First-principles data

## Al2Au in Fm-3m, interstitial hydrogen (H_i), lowest-energy site, H referenced to gas-phase H2
PBEsol on rescaled r2SCAN geometries results
remark: not checked against measurements
energy of solution ΔE_sol (ZPE not included): 0.93 eV
solution energy E_sol with r²SCAN ZPE: 0.98 eV

## β-ZrF4(-111), ligand transfer F* + BCl3 → Cl* + BFCl2, which hands Cl to a top Zr atom (originally bonded to 6 F), 1.80 nm² cell
r2SCAN+rVV10 results
remark: not checked against measurements
reactant adsorption energy before reaction (negative means binding): -0.53 eV
reaction energy from the separated reactants to the separated products: -0.33 eV
reaction energy to the adsorbed products, referenced to the separated reactants, excluding desorption: -0.77 eV
energy change on desorption of the gaseous product: 0.44 eV

## CH2NH(ads) → CH2N(ads) + H(ads) on Si-terminated TaSi2(10-12)
r2SCAN+rVV10//rev-vdW-DF2 results
remark: the same calculation in rev-vdW-DF2 missed its lab check; the surface itself rearranges
ETS − EIS, with the adsorbed reactant as initial state: 0.98 eV
transition-state energy relative to the gas-phase reactant: -1.25 eV

## amorphous In-Ga-Zn oxide (In:Ga:Zn = 1:1:2), In atom (neighbours O at 2.10, 2.12, 2.14, 2.20, 2.23 and 2.27 Å; nearest metal In at 3.07 Å; 4.95 Å from the defect) at an O vacancy (charge +1; the missing O was bonded to 1 Ga and 3 Zn; nearest metals Ga at 1.6 Å, Zn at 2.0 Å, Zn at 2.1 Å, Zn at 2.3 Å and Zn at 3.3 Å)
HSE06 on r2SCAN geometries results
remark: not checked against measurements; a learned potential made the glass; this method's Ga and In couplings were 30 to 70% too small in two measured radicals; the isotropic part lacks core polarization; this form is never the stable one in HSE06
¹¹⁵In isotropic hyperfine coupling constant: 51.7 MHz
principal ¹¹⁵In hyperfine coupling constant of least magnitude: 49.6 MHz
¹¹⁵In hyperfine interaction along the principal axis of second-strongest coupling: 49.7 MHz
¹¹⁵In A-tensor principal value (largest by absolute value): 55.9 MHz

## amorphous In-Ga-Zn oxide (In:Ga:Zn = 2:1:1), O atom (neighbours Ga at 1.97 Å (which has 4 O), Ga at 1.99 Å (4 O), Zn at 2.11 Å (4 O), In at 2.30 Å (6 O); 2.21 Å from the defect) at an O vacancy (charge +2; the missing O was bonded to 1 In, 1 Ga and 1 Zn; nearest metals Ga at 2.1 Å, Zn at 2.1 Å, In at 2.3 Å, In at 3.7 Å and In at 3.8 Å)
LAK ΔSCF on r2SCAN geometries results
remark: not checked against measurements; a learned potential made the glass; without the cell's charged background, about 0.2 eV higher per unit of positive charge
EB(O 1s) − ⟨EB(O 1s, defect-free film)⟩: 1.13 eV

## CaSi in Cmcm, complex of one Ca atom on an Si site and one Si vacancy
DFT-PBEsol results
remark: the same calculation in r2SCAN missed its lab check on diffusion in compounds
effective energy of formation of the defect at 300 °C, stoichiometric crystal: 3.87 eV

## amorphous In-Ga oxide (In:Ga = 2:1), O atom (bonded to 3 In and 1 Ga; 3.13 Å from the defect) at interstitial H (charge +1; as a hydroxyl; nearest metals In at 2.6 Å, In at 2.6 Å, In at 2.9 Å, In at 3.2 Å and Ga at 3.4 Å)
LAK on r2SCAN geometries results
remark: such values missed their lab check; a learned potential made the glass
nuclear quadrupole coupling constant C_Q of ¹⁷O: 2.28 MHz

## bixbyite In2O3 in Ia-3, K on In's site, S6-symmetric In site, charge -2, no free-carrier scattering, 1e20 defects/cm³
r2SCAN + T-matrix and Boltzmann transport results
remark: this method missed its lab check on dopants that give free carriers; the defect's scattering is probably a little low; rough, as an atom is too loosely held to be harmonic
average phonon-defect relaxation rate 1/τ at 0.5 THz, force-constant change only: 0.035 ns⁻¹
average phonon-defect relaxation rate 1/τ at 1 THz, force-constant change only: 0.79 ns⁻¹
average phonon-defect relaxation rate 1/τ at 1.5 THz, force-constant change only: 49 ns⁻¹
average phonon-defect relaxation rate 1/τ at 2 THz, force-constant change only: 18 ns⁻¹
average phonon-defect relaxation rate 1/τ at 3 THz, force-constant change only: 59 ns⁻¹
average phonon-defect relaxation rate 1/τ at 4 THz, force-constant change only: 71 ns⁻¹